DFT results

Within r2SCAN on PBEsol geometries, random vacancies on the Zr sublattice of zirconium(III) nitride in Fm$\bar{3}$m, #225 (2.9 defects per 100 lattice sites, i.e. 6% of the Zr sublattice) is found to have an electronic density of states at the Fermi energy, N(E$_F$) of 0.29 states/(eV atom).